First-principles data

formula, symmetry, system, method, remark, result
"AlH(CH3) adsorbed on the Cl-precovered (5.9 nm⁻²), Al/Rh-terminated RhAl(110) surface", -, in-plane cell area 1.01 nm², optB88-vdW//rev-vdW-DF2, the same calculation in rev-vdW-DF2 missed its lab check on clean surfaces, E_f relative to Al(s) and CH4(g) -1.47 eV
4H-SiC, -, "Cl_C-Mg_Si pair, 4H polytype, charge -1, on the C site with 4 Si at 1.88 to 1.90 Å and the Si site with 4 C at 1.88 to 1.89 Å, atom: Mg with 3 C at 2.02 to 2.03 Å and 1 Cl at 2.30 Å, part of the defect", HSE06 ΔSCF on r2SCAN geometries, "such values missed their lab check, which had only other elements; the frozen core may make Mg's shifts 10 to 20% too large", Mg 2p binding energy minus that of magnesium substituting for silicon in charge state -2 1.22 eV
clean (110) surface of tantalum, -, "surface Ta atom (bonded to H and 10 Ta, and to O of the adsorbate; 0.1 Å above the adsorbate-free surface's top heavy atom) beside reacted OH (split into O (on Ta) and H (on Ta)), coverage 0.81 × 10¹⁴ cm⁻²", r2SCAN ΔSCF on r2SCAN+rVV10 geometries, other products may be lower, Ta 4f7/2 core-level binding energy relative to EF (calibrated against one experimental peak) 22.38 eV; EB(Ta 4f7/2) − EB(substrate Ta 4f7/2) 0.81 eV; Ta 4f7/2 initial-state shift vs. the substrate line 0.88 eV; relaxation contribution to the Ta 4f7/2 chemical shift with respect to the substrate peak -0.07 eV
Si-I, -, "Se_Si-Te_Si pair, total magnetic moment 1 μB for q = +1 and 0 μB for q = 0", HSE, "depends on the cell's size; such barriers missed their lab check, and real ones can be far lower", Marcus barrier for electron capture in charge state +1 0.11 eV
non-crystalline In-Zn oxide of metal composition In:Zn = 1:3, -, "Zn atom (bonded to 4 O; 2.73 Å from the defect) at an O vacancy holding two H (charge 0; as two H on metals; the missing O was bonded to 4 Zn; nearest metals Zn at 1.7 Å, Zn at 2.0 Å, Zn at 2.5 Å, Zn at 3.1 Å and Zn at 3.4 Å)", HSE06 on r2SCAN geometries, such values missed their lab check; a learned potential made the glass; includes a lasting rearrangement of the glass, C_Q (e²qQ/h) of ⁶⁷Zn -19.8 MHz
clean wz-ZnO(10-10) surface, -, "ordered monolayer of the carboxylic acid C12H22O2 (R-COOH → RCOO* + H*, R = undec-10-enyl, H* on a surface anion)", optB88-vdW on rev-vdW-DF2 geometries, this kind of calculation missed its lab check, "packing density with the lowest energy per molecule among 2.98, 3.98 and 4.47 2.98 molecules/nm²"
*Al(C2H5)3 decomposition to *Al(C2H5)2 + *C2H5 over the Al-terminated (110) facet of Al3Ta already covered by 5.7 Br adatoms per nm², -, in-plane cell area 1.4 nm², harmonic transition-state theory on optB88-vdW//rev-vdW-DF2, "the same calculation in rev-vdW-DF2 missed its lab check on clean surfaces' barriers; the barrier may be far too high, as the path may not begin at the reactant's lowest pose; the layer rearranges into a higher form than its reference, and a lower one may exist; any barrier to entering the layer is left out; only an estimate, as no saddle converged; may be too fast, as any rise to the separated fragments isn't counted", "log10 of the reactive sticking probability at 300 °C, assuming no blocking by the layer 0.0"
single Nb atom adsorbed on Ni(100), -, -, transition-state theory on r2SCAN+rVV10 with RPBE's prefactor, "this method missed its lab check on barriers; the prefactor is assumed, and may be tenfold off", surface exchange rate per path for the adatom at 25 °C 7.5e-07 s⁻¹; surface exchange rate per path for the adatom at 100 °C 0.0041 s⁻¹; surface exchange rate per path for the adatom at 250 °C 75 s⁻¹; surface exchange rate per path for the adatom at 400 °C 17000 s⁻¹
bare Re(0001), -, "ordered monolayer of the thiol C4H10S (R-SH → RS* + ½ H2, R = butyl), 5.08 molecules per nm², 1 per cell", BEEF-vdW on rev-vdW-DF2 geometries, this kind of calculation missed its lab check; such changes were mostly too negative, overlayer-induced change in work function ΔW -1.44 eV
amorphous Ga-Zn oxide (Ga:Zn = 1:1), -, metal with a share of the trapped electrons at an O vacancy (charge 0), r²SCAN, such values missed their lab check; a learned potential made the glass; some sites include a lasting rearrangement of the glass, "site-averaged magnitude of the ⁶⁷Zn NMR quadrupolar coupling C_Q (21 such Zn sites) 26.2 MHz; lower end of the range of ⁶⁷Zn C_Q magnitudes across 21 sites occupied by zinc 15.2 MHz; unsigned ⁶⁷Zn QCC (C_Q), max. over 21 Zn sites 53.4 MHz; 1σ width of the distribution of zinc-67 quadrupolar coupling (C_Q) magnitudes over 21 Zn sites 10.1 MHz; mean ⁶⁷Zn abs(C_Q), 5 sites bonded to 2 O 40.5 MHz; mean ⁶⁷Zn abs(C_Q), 16 sites bonded to 3 O 21.7 MHz"
monoclinic HfO2, P21/c, "W on Hf's site next to interstitial H, net spin 1 μB at charge +2 and 2 μB at charge +1, in a metastable form at charge +1", HISS, the pair isn't bound at some charges; such values missed their lab check, "PL FWHM (0 K, electron capture, initial charge +2) 0.59 eV"
zinc-blende GaP, -, "point defect Os_Ga, charge +1, atom: Ga with 4 P at 2.35 to 2.41 Å, 3.9 Å from the defect", r²SCAN, -, ground-state Bader charge of Ga 0.78 e; Bader charge difference Δq of Ga (defective minus pristine crystal) -0.02 e
amorphous indium gallium zinc oxide with an atomic ratio of In:Ga:Zn = 1:2:1, -, "In atom (with a share of the trapped electrons; neighbours O at 2.16, 2.24, 2.26, 2.48 and 2.49 Å; nearest metal Ga at 2.72 Å; 2.92 Å from the defect) at interstitial H (charge -1; as a hydroxyl; nearest metals Ga at 2.3 Å, Ga at 2.4 Å, In at 2.5 Å, Ga at 2.6 Å and In at 2.9 Å)", r2SCAN ΔSCF, "not checked against measurements; a learned potential made the glass; metals trap two of the electrons, and in HSE06 such forms are almost never as stable as charge +1; includes a lasting rearrangement of the glass; without the cell's charged background, about 0.2 eV higher per unit of positive charge", In 3d core-level shift (CLS) from the mean In binding energy in the pristine film -0.02 eV
titanium oxide (TiO2), No. 136, "rutile-type structure, shear on (110) along [001], other stresses relaxed", r²SCAN, -, modulus of rigidity at low strain 128 GPa
C11b MoSi2 with Sn substituted on Mo sites at the (112)[1-10] symmetric tilt grain boundary, -, solute coverage of one atom per 0.82 nm², r²SCAN, not checked against measurements, "E_seg at the most stable segregation site, relative to a substitutional site in bulk MoSi2 (negative if bound) -2.23 eV"
Fe diffusion along the Σ7 (321)[-111] symmetric tilt grain boundary in fcc Al, -, -, r²SCAN, this method missed its lab check, "diffusion activation energy along [-111], including any defect formation 1.58 eV; diffusion activation energy along [1-45], including any defect formation 1.58 eV"
the reaction Rh(EtCp)(cod)* + O* → Rh(cyclo[CCH2CH2CHCHCH2CH2CH])(EtCp)* + OH* on Rh(100), -, "cod: 1,5-cyclooctadiene", harmonic transition-state theory on optB88-vdW//rev-vdW-DF2, "the same calculation in rev-vdW-DF2 missed its lab check on barriers; an adsorbed state has a lower form, perhaps behind a barrier", "log10 of the forward rate coefficient in s⁻¹ per surface site at 200 °C, for unit coverages of the reactants 2.1; log10 of the forward rate coefficient in s⁻¹ per surface site at 300 °C, for unit coverages of the reactants 3.9; log10 of the forward rate coefficient in s⁻¹ per surface site at 400 °C, for unit coverages of the reactants 5.2"
glassy La2Si2O7, -, "one H2O molecule, energetically preferred site in one glass model, centered 2.14 Å from the nearest atom of the unperturbed network, closest approach H–O at 1.52 Å", PBE0-D3(BJ) on r2SCAN+rVV10 geometries, "not checked against measurements; a learned potential made the glass; bonds of the glass change; for the intact gas, which may also react with the glass; a lower site may be missing", "ΔE_sol (free gas → dissolved state, negative if exothermic) -0.94 eV"
gaseous Co(EtCp)(OH), -, name: (ethylcyclopentadienyl)(hydroxo)cobalt, binary-encounter-Bethe (BEB) theory on G0W0 levels//ωB97X-D3(BJ), not checked against measurements, maximum total electron ionization cross section σ_max 22.6 Å²; position of the maximum in the electron ionisation cross-section 82 eV
Zn2SnO4 (P4122) with Ti on 12.5% of the Sn sites (1.5×10²¹ cm⁻³), -, "periodic array of neutral dopants, at the undoped r2SCAN lattice, no spin-orbit coupling", LAK on r2SCAN geometries, the same calculation in HSE06 missed its lab check; other states lie between the host-like edges, "theoretical energy gap change due to doping, between the band edges of host character 0.161 eV"
a-InGaZnO4 with OH coverage of 6.9 nm⁻², -, "surface O atom (bonded to Ga and In, and to Ta of the adsorbate; 0.4 Å below the adsorbate-free surface's top heavy atom) beside the adsorbed product of the step O-H* + Ta(NtBu)(NEt2)3 → O-Ta(NtBu)(NEt2)2* + HNEt2, coverage 0.86 × 10¹⁴ cm⁻²", r2SCAN on r2SCAN+rVV10 geometries, "one small patch, and a learned potential made the glass; the surface is metastable, as it has a lower form; the product may have lower forms", "ground-state Bader charge of O -1.27 e; final-state Bader charge of O, including the core-hole charge -0.78 e"
wurtzite GaN, No. 186, "Li_Ga-Mn_Ga pair, charge 0, spin 1, about Cs symmetry, nucleus: Ga with 4 N at 1.92 to 2.03 Å, 3.19 Å from the atom with the most spin, mean of 2 alike", DD-PBE0 on HSE06 geometries, the isotropic part lacks core polarization, isotropic hyperfine parameter a(⁶⁹Ga) 25.3 MHz; axial hyperfine coupling constant b of ⁶⁹Ga (with A∥ = a + 2b) 2.05 MHz
gas-phase reaction Rh(NH2)2F4 + NH3 → Rh(NH2)3F3 + HF, -, -, ωB97X-D3(BJ), -, "internuclear separation of the reacting Rh–F bond in the first reactant 1.88 angstrom; Rh–F Mayer bond order in the first reactant (reacting bond) 0.78; q_Hirshfeld(Rh) in the first reactant 0.73 e; bond distance d(H–N) (reactant 2, reacting bond) 1.01 angstrom; H–N Mayer bond order in the second reactant (reacting bond) 1.00"
clean MgO(100) after replacing O with 2 F at 8.5 nm⁻², -, "recoil ejection of MgF4 from the surface, kick along the outward normal to the group MgF4 as a whole with ligands that it shared with its neighbours, which has 1 Mg-O and 6 F-Mg bonds to the surface and whose Mg is outermost, 1.41 nm² cell at 0 K, one trajectory after a recoil of 11.25 eV", r2SCAN molecular dynamics, -, rise in potential energy 191.76 fs into the simulation 9.06 eV
intermetallic Al3Ir, No. 194, "freestanding (0001) thin film (t = 0.77 nm), 6-atomic-layer slab, Al-terminated on both sides, unrelaxed spacing of 1.32 Å to the subsurface Al/Ir layer, T = 300 K, transport along [1-100]", PBEsol on rescaled r2SCAN geometries, not checked against measurements, ballistic Landauer conductance per unit width at μ − EF = -0.2 eV 4.88 G₀/nm; ballistic Landauer conductance per unit width at μ − EF = -0.1 eV 5.80 G₀/nm; ballistic Landauer conductance per unit width at μ − EF = +0.1 eV 5.18 G₀/nm; ballistic Landauer conductance per unit width at μ − EF = +0.2 eV 4.92 G₀/nm
w-AlN, -, "Hf_Al-O_N pair, charge +1, spin 1/2, about C1 symmetry, nucleus: O with 3 Al at 1.86 to 2.02 Å and 1 Hf at 2.13 Å, part of the defect, 2.13 Å from the atom with the most spin", HSE, -, local p-channel spin population (PAW-sphere projection) 0.041 electrons
β-Si3N4(0001) covered with NH2 (6.0 nm⁻²) and NH (6.0 nm⁻²), -, "band of the bend of NH bonded to two Si (the 3rd highest in wavenumber of 3 such; one mode per cell) at the reacting site after the step N-H* + HfI4 → N-HfI3* + HI, in-plane cell area of 1.5 nm²", rev-vdW-DF2, such values missed their lab check in r2SCAN+rVV10; the product may have lower forms, harmonic normal-mode frequency 796 1/cm
intermetallic Mo3Al, No. 223, point defect Ca_Mo, PBEsol on r2SCAN geometries, not checked against measurements, dissolution energy of Ca with elemental bulk Ca and Mo as reference states 3.23 eV
polar orthorhombic (Pca21) HfO2 with Y on 6.25% of the cation sites and compensating vacancies on 1.56% of the O sites, -, "(111) film at +1% biaxial strain, one quasi-random Hf30Y2O63 cell, uniform polarization reversal with oxygen crossing the cation planes, through Pbcm", r2SCAN+rVV10, -, average relative displacement of anions and cations on polarization reversal 0.726 angstrom; average effective charge carried by an anion during switching -2.03 e
rhodium silicide (RhSi), No. 62, "Al diffusing interstitially, short axis b, intermediate axis a, long axis c", r²SCAN, not checked against measurements, "energy barrier for migration parallel to [010] 0.32 eV; in-plane migration barrier, (100) plane 0.61 eV; activation energy for migration in three dimensions 1.51 eV; dissolution energy of Al at the rate-limiting saddle point (reference: bulk aluminum) 2.19 eV; energy of the true interstitial relative to the lowest-energy configuration, in which it occupies a host site 0.05 eV; activation energy for migration as a true interstitial, with no stop on a host atom's site 2.13 eV"
Ru(Me-amd)2(CO)2 adsorbed on Ru(0001) precovered with 4.4 C2H5 per nm², -, "1.59 nm² cell, Me-amd: N,N'-dimethylacetamidinate", rev-vdW-DF2, "this method missed its lab check on clean surfaces; the layer rearranges into a higher form than its reference, and a lower one may exist; the search may have missed a lower arrangement of the layer", "adsorption energy, with more negative values meaning stronger binding -1.93 eV"
lead zirconium titanium oxide (Pb2ZrTiO6), No. 160, point defect Re_Zr, G0W0 from r2SCAN + r2SCAN relaxation energies, "spin-orbit coupling matters here, and is left out; less sure for a partly filled d or f shell; a charge may not be stable; the host's gap is unsure; not converged with the cell's size; not checked against measurements", transition level ε(3+/2+) measured from the VBM 2.02 eV; transition level ε(2-/3-) measured from the VBM 3.51 eV